Simulation summary

When AlMe2(OiPr) adsorbed on Si(100)-(2×1), with one F on each dimer atom (coverage 0.85 per nm², reacted: AlC5H13OF (with F from the surface, on Si)) is calculated with HSE06-D3//r²SCAN+rVV10 (remark: not checked against measurements; counts from the monomer, though the vapour can be largely dimers; other products may be lower), the reaction energy for chemisorption from the gas, with reaction at the surface (negative = exothermic) is -1.97 eV.